Calculated properties

r²SCAN predicts that N-decorated O vacancy near the interface of amorphous HfO2 on amorphous In2O3 (0.0 Å deep in a-HfO2, measured from interface 1) (remark: one site in one model; the defect moves or rebonds away from this site; includes a wider rearrangement of the stack; the same calculation in HSE06 missed its lab check) has a (+4/+3) charge transition level above the VBM of amorphous In2O3 of 0.92 eV.